When a Tc substitutional on Hf in monoclinic HfO2 (charge +2, spin 1/2, about C1 symmetry, nucleus: O with 1 Tc at 1.86 Å and 2 Hf at 2.23 to 2.27 Å, 1.86 Å from the atom with the most spin) is calculated with PBEsol on HSE06 geometries, the ¹⁷O isotropic hyperfine coupling constant is -1.39 MHz, the anisotropic ¹⁷O hyperfine coupling constant b (A∥ = a + 2b) is -12.2 MHz, the C_Q(¹⁷O) is -4.20 MHz and the Voronoi spin population of the atom is 0.067 electrons.